With TM, we obtain for the (001) surface of Tl2CO3 (space group C2/m) (12.8 Å film) a calculated band-gap energy of 2.76 eV.
With HSE06 hybrid DFT, we obtain for the (11-20) rhombohedral MoScO2 surface (space group R-3m, #166) (d_slab = 7.6 Å) (remark: doubtful: a missing or small moment may come from starting with too little spin, or none) a calculated band-gap energy of 0.00 eV.
With optB88-vdW, we obtain for cubic Ag3Pt (space group Pm-3m, #221) a calculated band-gap energy of 0.00 eV.
Calculations on the (100) surface of AcHO2 (space group P21) (4.2 Å film) with rMGGAC yield a calculated band-gap energy of 3.77 eV.
With HSE06 hybrid DFT, we obtain for tetragonal Cu2PdY3 (space group P4/mmm, #123) a calculated band-gap energy of 0.00 eV.
Calculations on the (100) tetragonal AgK4Cl5 surface (space group I4, #79) (d_slab = 4.8 Å) with N12-SX yield a calculated band-gap energy of 4.03 eV.
With r2SCAN meta-GGA, we obtain for the (11-20) trigonal Al2Cu4Ti3 surface (space group P-3m1, #164) (d_slab = 6.4 Å) a calculated band-gap energy of 0.00 eV.
Calculations on the (110) monoclinic Al5Ga4Zn surface (space group P2/m, #10) (d_slab = 8.1 Å) with HSE06 hybrid DFT yield a calculated band-gap energy of 0.00 eV.